compound  functional  Δ‡S at 298 K and 1 bar (singlet PES, referenced to separated reactants) [J/(mol K)]  zero-point energy correction to the activation enthalpy from separated reactants (singlet pathway) [kJ mol⁻¹]
the gas-phase protolysis Nb(OH)Cl4 + H2O → Nb(OH)2Cl3 + HCl  ωB97X-D3(BJ)  -155.2  -2.9